First-principles data

Ga<sub>5</sub>InAs<sub>3</sub>Sb<sub>3</sub> [Pmm2], neutral vacancy on the Ga sublattice (V<sub>Ga</sub>) (site 3 of 5), periodic cell with 24 atoms by DFT (PBEsol) → average outward displacement of the defect's nearest neighbors -0.439 Å, maximum host-atom displacement 0.498 Å
Pt<sub>2</sub>K<sub>3</sub>O<sub>4</sub> [Cmcm], neutral vacancy on the K sublattice (V<sub>K</sub>) (6-fold site), periodic cell with 36 atoms by DFT (r2SCAN) → average outward displacement of the defect's nearest neighbors 0.112 Å, maximum host-atom displacement 0.269 Å
SnPd<sub>8</sub>Pt<sub>2</sub> [P-1], neutral Sn on the Pt site (Sn<sub>Pt</sub>), periodic cell with 33 atoms by DFT (r2SCAN) → average outward displacement of the defect's nearest neighbors 0.009 Å, maximum host-atom displacement 0.036 Å
GaNaBr<sub>4</sub> [Pnma], neutral vacancy on the Na sublattice (V<sub>Na</sub>), periodic cell with 24 atoms by DFT (r2SCAN) → average outward displacement of the defect's nearest neighbors 0.008 Å, maximum host-atom displacement 0.115 Å
TiCoScSi<sub>2</sub> [C2/m], neutral vacancy on the Si sublattice (V<sub>Si</sub>) (3-fold site), periodic cell with 30 atoms by DFT (r2SCAN) → average outward displacement of the defect's nearest neighbors -0.038 Å, maximum host-atom displacement 0.255 Å
InRuNb<sub>6</sub> [Pm-3], neutral Nb on the Ru site (Nb<sub>Ru</sub>), periodic cell with 32 atoms by DFT (r2SCAN) → average outward displacement of the defect's nearest neighbors 0.039 Å, maximum host-atom displacement 0.041 Å
TiCu2Al [P2/m], neutral Ti vacancy, 36-atom cell by DFT (r2SCAN) → average outward displacement of the defect's nearest neighbors -0.090 Å, maximum host-atom displacement 0.478 Å
Mo<sub>4</sub>Ta [I4/mmm], neutral Mo on the Ta site (Mo<sub>Ta</sub>), periodic cell with 25 atoms by DFT (r2SCAN) → average outward displacement of the defect's nearest neighbors -0.020 Å, maximum host-atom displacement 0.020 Å
PdIr<sub>2</sub>Ti<sub>3</sub> [P4/mmm], neutral Ti on the Pd site (Ti<sub>Pd</sub>), periodic cell with 24 atoms by DFT (r2SCAN) → average outward displacement of the defect's nearest neighbors 0.012 Å, maximum host-atom displacement 0.137 Å
CuPt<sub>2</sub> [P3m1], neutral vacancy on the Cu sublattice (V<sub>Cu</sub>) (next to 5 Cu and 7 Pt), periodic cell with 36 atoms by DFT (r2SCAN) → average outward displacement of the defect's nearest neighbors -0.018 Å, maximum host-atom displacement 0.032 Å
Hf4MoPd3 [P4/mmm], neutral Mo-on-Hf antisite (8-fold site), 32-atom cell by DFT (r2SCAN) → average outward displacement of the defect's nearest neighbors 0.121 Å, maximum host-atom displacement 0.536 Å
Zn<sub>2</sub>HgS<sub>2</sub>Se [R3m], neutral vacancy on the S sublattice (V<sub>S</sub>) (next to 1 Hg and 3 Zn), periodic cell with 24 atoms by DFT (r2SCAN) → average outward displacement of the defect's nearest neighbors -0.149 Å, maximum host-atom displacement 1.734 Å
SnInPt<sub>4</sub>Ba<sub>2</sub> [P-3m1], neutral Sn on the Pt site (Sn<sub>Pt</sub>) (next to 3 Pt and 3 Sn), periodic cell with 32 atoms by DFT (r2SCAN) → average outward displacement of the defect's nearest neighbors -0.021 Å, maximum host-atom displacement 0.276 Å
Pt<sub>2</sub>GeSi<sub>2</sub> [P-1], neutral vacancy on the Si sublattice (V<sub>Si</sub>) (5-fold site), periodic cell with 30 atoms by DFT (r2SCAN) → average outward displacement of the defect's nearest neighbors -0.125 Å, maximum host-atom displacement 1.242 Å
Ga<sub>4</sub>P<sub>3</sub>As [P222<sub>1</sub>], neutral vacancy on the P sublattice (V<sub>P</sub>) (site 1 of 3), periodic cell with 32 atoms by DFT (r2SCAN) → average outward displacement of the defect's nearest neighbors -0.159 Å, maximum host-atom displacement 0.259 Å
SnPt<sub>5</sub>Sb [P4/mmm], neutral vacancy on the Pt sublattice (V<sub>Pt</sub>) (10-fold site), periodic cell with 28 atoms by DFT (r2SCAN) → average outward displacement of the defect's nearest neighbors -0.039 Å, maximum host-atom displacement 0.101 Å